Calculated properties

Calculations on Ag2ZnSnS4 (silver zinc tin sulfide) [I-4, no. 82] with hybrid DFT (HSE06) yield a computed band gap of 1.69 eV.

With SevenNet-0 (machine-learned potential), we obtain for Mg3Zn2Se2Te3 [Imm2, no. 44] (lattice fixed to that of Cd3Zn2Se2Te3) (remark: without LO-TO splitting) a highest zone-center phonon of 273 cm⁻¹.

With mBEEF, we obtain for MgCdZn2S4 [P-42m, no. 111] (biaxial ε∥ = +1%, (001) plane) a volume of 22.1 Å³ per atom.

With vdW-DF2, we obtain for 1T-tin disulfide ([11-20] axis strained by +1.6%, remaining dimensions unchanged) an energy relative to the unstrained cell of 1.822 meV/atom and a uniaxial stress, positive in tension of 1.419 GPa.